Calculated properties

Compound, Symmetry, System, Functional, Remark, Result
the aqueous cleavage of the Si-O bond of Si(NHSiH3)2(OH)-OSiH3 (a cluster model of silicon oxynitride) by F⁻, -, "3 further explicit waters, etchant at 1 mol/L, associative path", PBE0-D3(BJ)/SMD//B3LYP-D4, this method missed its lab check, Gibbs free energy barrier at 25 °C (largest rise from the reactants or any preceding minimum) 70.9 kJ mol⁻¹; base-10 logarithm of the per-bond Eyring rate in s⁻¹ at 25 °C and an etchant concentration of 1 mol L⁻¹ 0.4
"In-Ga-Zn oxide (amorphous, 1:2:1 metal atomic ratio)", -, "Ga atom (neighbours O at 1.87, 1.90, 1.91, 2.01 and 2.02 Å; nearest metal Ga at 2.87 Å; 5.08 Å from the defect) at an O vacancy (charge +1; the missing O was bonded to 1 In, 2 Ga and 1 Zn; nearest metals Ga at 1.8 Å, Zn at 2.3 Å, Ga at 2.4 Å, In at 2.5 Å and Ga at 3.6 Å)", r²SCAN, not checked against measurements; a learned potential made the glass; this method's Ga and In couplings were 30 to 70% too small in two measured radicals; the isotropic part lacks core polarization; this form is never the stable one in HSE06, Ga-69 isotropic HFCC 59.7 MHz; ⁶⁹Ga hyperfine tensor eigenvalue closest to zero 57.9 MHz; ⁶⁹Ga hyperfine principal value (intermediate in magnitude) 58.1 MHz; principal ⁶⁹Ga HFCC (largest in magnitude) 63.2 MHz
adsorbed CO on Si(110):H with every surface Si site bearing one H, -, "molecular adsorption, coverage 0.80 nm⁻²", r²SCAN+rVV10, not checked against measurements, E_ads (negative for stable adsorption) -0.09 eV
formation of CoH2(CO)3 from Co(CO)3 and H2 by gas-phase oxidative addition, -, -, transition-state theory with Eckart tunneling on ωB97M-V//ωB97X-D3(BJ), this method missed its lab check on rates; a lower saddle may exist; may be far slower at low pressure, log₁₀ of the rate coefficient in cm³ molecule⁻¹ s⁻¹ at 100 °C in the high-pressure limit -16.4; log₁₀ of the rate coefficient in cm³ molecule⁻¹ s⁻¹ at 200 °C in the high-pressure limit -15.3; log₁₀ of the rate coefficient in cm³ molecule⁻¹ s⁻¹ at 300 °C in the high-pressure limit -14.6; log₁₀ of the rate coefficient in cm³ molecule⁻¹ s⁻¹ at 400 °C in the high-pressure limit -14.1
gaseous PHCl, -, name: chlorohydridophosphorus, binary-encounter-Bethe (BEB) theory on Hartree-Fock orbitals with an ωB97M-V threshold, not checked against measurements, Maxwellian EII rate coefficient at kT_e = 2 eV 2.4e-16 m³/s; Maxwellian EII rate coefficient at kT_e = 3 eV 1.8e-15 m³/s; Maxwellian EII rate coefficient at kT_e = 5 eV 1.1e-14 m³/s; Maxwellian EII rate coefficient at kT_e = 10 eV 5.5e-14 m³/s
"t-Hf0.5Zr0.5O2 (101) slab in vacuum (P42/nmc, 5 cation layers)", -, "Miller indices referred to a 3.6 × 3.6 × 5.2 Å cell, alternating Hf and Zr planes, 1 HCl adsorbed per 45 Å² cell on each surface", r²SCAN+rVV10, not checked against measurements, "effective coordination number in cation layer 1 from the surface, averaged over both faces 5.9; effective coordination number in cation layer 2 from the surface, averaged over both faces 6.75; effective coordination number in cation layer 3 from the surface, averaged over both faces 6.8"
OH-terminated amorphous SiO2 (4.1 OH nm⁻²), -, "reaction [C2H3O2]* + MoO2Cl2 → Cl* + [C2H3O2]MoO2Cl at a full inhibitor layer of acetic acid (bound by AcOH + OH* → C2H3O2* + H2O; 3.4 per nm²), less one molecule per cell,, supercell area of 1.45 nm²", r²SCAN+rVV10, one patch of a glass that a learned potential made; the slab has a lower form, atoms-in-molecules (AIM) charge of the reacting Si atom at the transition state 3.28 e; atoms-in-molecules (AIM) charge of the reacting O atom at the transition state -1.31 e; atoms-in-molecules (AIM) charge of the reacting Mo atom at the transition state 2.56 e; atoms-in-molecules (AIM) charge of the reacting Cl atom at the transition state -0.72 e
TaP, "I4_1md, #109", "isolated [110] nanowire with a diameter of 0.77 nm, made, 14-atom Ta7P7 repeat unit", r²SCAN, partly reconstructed from the ideal cut, average relaxation-induced bond strain with respect to the ideal as-cut geometry 3.1 %; maximum internuclear distance across the wire 7.1 angstrom
scission of surface-bound CCCCC into surface-bound CCC and C2 on Mo(321), -, -, r²SCAN+rVV10//rev-vdW-DF2, the same calculation in rev-vdW-DF2 missed its lab check, activation energy from the adsorbed reactant 0.55 eV
β-Ga2O3, "C2/m, #12", "As_O, charge 0, spin 1/2, on the O site with 3 Ga at a mean 1.91 Å, about Cs symmetry, nucleus: Ga with 5 O at 1.94 to 2.17 Å and 1 As at 2.34 Å, 2.34 Å from the atom with the most spin, mean of 2 alike", HSE, this charge is never the stable one, C_Q(⁶⁹Ga) -31.6 MHz; quadrupolar asymmetry parameter η_Q 0.23; spin density integrated over the atom's Voronoi cell 0.025 electrons; integrated s spin density inside the atomic PAW sphere 0.004 electrons; p contribution to the site's PAW-sphere spin magnetisation 0.006 electrons; d-projected spin magnetization within the atom's PAW sphere 0.004 electrons
B + Al system (two neutral atoms in free space), -, "most stable electronic state found, E = 0 for the dissociated atoms", scalar-relativistic ωB97M-V, not checked against measurements, pair interaction energy at an interatomic distance of 0.07 Å 8519.5 eV; pair interaction energy at an interatomic distance of 0.1 Å 5078.7 eV; pair interaction energy at an interatomic distance of 0.125 Å 3568.8 eV; pair interaction energy at an interatomic distance of 0.15 Å 2630.4 eV; pair interaction energy at an interatomic distance of 0.2 Å 1591.6 eV; pair interaction energy at an interatomic distance of 0.25 Å 1068.1 eV
Al3Sc, Pm-3m, "Ar trapped at a vacancy of Al, Ar next to 4 Sc and 8 Al, including the vacancy's formation, Ar taken from Ar gas, removed Al referred to the pure element", r²SCAN+rVV10 on rescaled r²SCAN geometries, not checked against measurements, solution energy E_sol excluding zero-point energy 5.69 eV; ΔE_sol (with r2SCAN ZPE correction) 5.72 eV
atomic O adsorbed on Ru(0001) precovered with 11.8 O per nm², -, 1.02 nm² cell, r²SCAN+rVV10//rev-vdW-DF2, the same calculation in rev-vdW-DF2 missed its lab check on clean surfaces, reaction energy of formation from gaseous H2O and gaseous H2 0.52 eV; ΔΔE_ads vs. clean surface (positive = weaker binding) 1.24 eV
sapphire (Al2O3), -, "P_Al, M_tot = 1 μ_B at q = -1, M_tot = 0 μ_B at q = -2", HISS, "such barriers missed their lab check, and real ones can be far lower", "height of the crossing point above the initial-state minimum in the configuration coordinate diagram, electron capture at q = -1 0.15 eV; Marcus barrier for electron capture in charge state -1 0.05 eV"
zinc blende GaN with Yb on 33.3% of the cation sites, -, "stress-free, one quasi-random Ga32Yb16N48 cell", r²SCAN, not checked against measurements, lattice parameter a 4.715 angstrom
an interstitial N2 molecule in amorphous In-Ga oxide (In:Ga = 1:5), -, "at a site beside a void where it rests at charge 0 as an N2 molecule, with N bonded to no metal, and N bonded to no metal, Fermi level at the conduction band minimum, against N2 gas", DD-PBE0, a learned potential made the glass; not checked against measurements; without dispersion; one site in one model, formation energy in charge state 0 1.53 eV